Computed values

Neutral V$_\text{C}$ (next to 1 Ta and 5 Ti) in Ti$_5$Ta$_3$C$_4$ (Cm) (24-atom cell) was studied in mBEEF, where its N(E) within ~0.4 eV of E$_F$ equals 0.704 states/eV per atom.

Pd substituting for Pt in NbMo5Pt2 (P-4m2) (1 in 8) was studied in PBEsol, where its N(E) within ~0.4 eV of E$_F$ equals 1.047 states/eV per atom.